Computed values

| Crystal | Space group | Case | Functional | Remark | Result |
|---|---|---|---|---|---|
| Y2OS2 (10-2) surface | P21/c | outermost layer S, subsurface Y | DFT (r2SCAN) | - | vertical relaxation of surface sulfur (negative towards the centre of the slab) -0.11 Å |
| Ba2TiSe4 (001) surface | P21/m | outermost layer Ba, subsurface Se | r²SCAN+rVV10 | - | vertical relaxation of surface barium (negative towards the centre of the slab) -0.34 Å |
| MnAu | P4/mmm | (001) surface, ending in half a plane of Au over Mn | DFT (r2SCAN) | - | vertical relaxation of surface gold (negative towards the centre of the slab) -0.04 Å |
| B2 ScMg (111) surface | - | outermost layer half a layer of Sc, subsurface Mg | DFT (r2SCAN) | - | vertical relaxation of surface scandium (negative towards the centre of the slab) -0.30 Å |
| MnFeB2 | P21/m | (100) surface, ending in FeB over MnB | DFT (r2SCAN) | - | vertical relaxation of surface iron (negative towards the centre of the slab) -0.08 Å; vertical relaxation of surface boron (negative towards the centre of the slab) -0.12 Å |
| Sc2RuAu (100) surface | P4/mmm | outermost layer half a layer of RuAu, subsurface 2 Sc | DFT (r2SCAN) | - | vertical relaxation of surface ruthenium (negative towards the centre of the slab) -0.42 Å; vertical relaxation of surface gold (negative towards the centre of the slab) -0.10 Å |
| SrZn11 | I41/amd | (210) surface, ending in half a plane of Zn over Zn and 3 Zn | DFT (r2SCAN) | - | vertical relaxation of surface zinc (negative towards the centre of the slab) -0.23 Å |
| BaIn2P2 (0001) surface | P63/mmc | outermost layer half a layer of Ba, subsurface P | r²SCAN+rVV10 | The ionisation energy lies outside the usual range, so it may be wrong | vertical relaxation of surface barium (negative towards the centre of the slab) -0.43 Å |
| Co2AlB2 | Cmmm | (111) surface, ending in B over Co | DFT (r2SCAN) | - | vertical relaxation of surface boron (negative towards the centre of the slab) 0.01 Å |
| YPt2B2C | I4/mmm | (101) surface, ending in half a plane of Y over Pt | DFT (r2SCAN) | - | vertical relaxation of surface yttrium (negative towards the centre of the slab) -0.41 Å |
| SiP (silicon monophosphide) | R-3m | (0001) surface plane, outermost layer P, subsurface Si | r²SCAN+rVV10 | - | vertical relaxation of surface phosphorus (negative towards the centre of the slab) 0.00 Å |
| BaO (baria) | P63/mmc | (10-10) surface plane, outermost layer BaO, subsurface BaO | r²SCAN+rVV10 | - | vertical relaxation of surface barium (negative towards the centre of the slab) 0.04 Å; vertical relaxation of surface oxygen (negative towards the centre of the slab) -0.18 Å |